Simulation summary

Compound; Space group; System; Functional; Remark; Result
hexagonal Sc6CoTe2; P-62m; -; r²SCAN; -; "crystallographic density Dx 4.96 g/cc; formation energy ΔEcp relative to the most competing phases -8 meV atom⁻¹; crystal binding energy relative to isolated atoms 4.41 eV atom⁻¹; density of states at the Fermi level 0.68 per eV per atom"
Zr3Re3OsBe2; P4322; (110) surface; r²SCAN; -; surface energy 2.68 J m⁻²
Cmcm TiSi2(010) on F-43m InAs(110); -; -; r2SCAN+rVV10; -; "shortest nearest-neighbour distance across the interface 2.49 Å; interfacial dipole shift -0.876 eV"
GaGeTe(0001) (R-3m) covered by InSe(0001) (P6_3/mmc); -; -; r2SCAN+rVV10; -; "interface separation energy 0.252 J m⁻²; shortest nearest-neighbour distance across the interface 3.95 Å; interfacial dipole shift 0.141 eV"
P-3m1 Ta2C(01-11) on I-42d MgGeAs2(100); -; -; r2SCAN+rVV10; this method failed a lab check: work of separation; interface separation energy 2.33 J m⁻²
MgH2(110) (P4_2/mnm) covered by GeO2(110) (P4_2/mnm), lattice match 2; -; -; r2SCAN+rVV10; -; "interface separation energy 2.26 J m⁻²; shortest nearest-neighbour distance across the interface 1.71 Å; interfacial dipole shift 1.81 eV"
Fd-3m Si(110) on Pmc21 ScAlN2(110) [wurtzite (10-10)], fit 2; -; -; r2SCAN+rVV10; -; "interface separation energy 1.98 J m⁻²; shortest nearest-neighbour distance across the interface 1.80 Å; interfacial dipole shift 2.48 eV"
a-SiO2/a-HfO2 interface with NbO_x interlayer; -; -; r²SCAN; a learned potential made the glass; "Vth change -0.194 V; increase in total thickness (Δd) 3.38 Å; (E − E_crystalline oxide) per cation -0.007 eV"
P2O5(100) (Pnma) covered by ScF3(110) (Pm-3m); -; -; r2SCAN+rVV10; -; "interface separation energy 0.537 J m⁻²; shortest nearest-neighbour distance across the interface 2.21 Å; interfacial dipole shift 1.40 eV"
TiS3(001) (P2_1/m) covered by LaOBr(001) (P4/nmm), lattice match 2; -; -; r2SCAN+rVV10; -; "interface separation energy 0.230 J m⁻²; shortest nearest-neighbour distance across the interface 3.41 Å; interfacial dipole shift 0.0295 eV"
1L Sb2Te3 in contact with NbSe2; -; -; r2SCAN+rVV10 with HSE06 band edges; this method failed a lab check: a barrier's change between two contacts, against spectra; "Schottky barrier to the conduction band 0.542 eV; Schottky barrier to the valence band 0.192 eV"
PbBi2S4(001) (Pnma) covered by Pt(100) (Fm-3m); -; -; r2SCAN+rVV10; this method failed a lab check: work of separation; interface separation energy 2.27 J m⁻²
CaI2(0001) (P-3m1) covered by PtIn2(111) (Fm-3m); -; -; r2SCAN+rVV10; -; "shortest nearest-neighbour distance across the interface 3.59 Å; interfacial dipole shift 0.670 eV"
Lu2Mo4Ga3C3 i-MAX phase(010) surface; -; -; r²SCAN; -; work function φ 4.05 eV
Fm-3m Pt(110) on Ia-3 La2O3(110); -; -; r2SCAN+rVV10; this method failed a lab check: work of separation; interface separation energy 1.99 J m⁻²
Fm-3m Li2Se(111) on I-42d SiO2(110); -; -; r2SCAN+rVV10; -; shortest nearest-neighbour distance across the interface 1.85 Å